Simulation summary

Task: estimate the PET-MAD-S 1.6 (machine-learned potential) result for In2AlSb3 (#156) (+2% strain along [11-20], no Poisson relaxation).
Answer: E(ε) − E(0) 3.262 meV per atom and uniaxial normal stress (compression negative) 1.570 GPa

Task: estimate the PET-OMAD-S (machine-learned potential) result for CsRbCu2Hf2N4 (#121) (biaxially strained by +0.5% in the (001) plane).
Answer: E(ε) − E(0) 0.623 meV per atom and ⟨σ∥⟩ (tension positive) 1.105 GPa